We ran r²SCAN on HSE06 geometries on the (v_Si–Hᵢ) defect complex in 4H-silicon carbide in P6₃mc, hexagonal (4H polytype, charge 0, spin 3/2, on the hexagonal site of Si, about C3v symmetry) (remark: such values missed their lab check; a state with opposed spins is lower; not HSE06's ground state; not corrected for spin contamination) and found that its spin-spin contribution to the zero-field splitting D is 1433 MHz and its absolute value of the rhombic ZFS parameter E (spin-spin part) is 0.00 MHz.
When the (v_C–Hᵢ) defect complex in cubic diamond (carbon) (charge -1, spin 1, about C3v symmetry) is calculated with PBEsol on HSE06 geometries (remark: such values missed their lab check; not corrected for spin contamination), the spin-spin contribution to the zero-field splitting D is 2948 MHz and the absolute value of the rhombic ZFS parameter E (spin-spin part) is 0.00 MHz.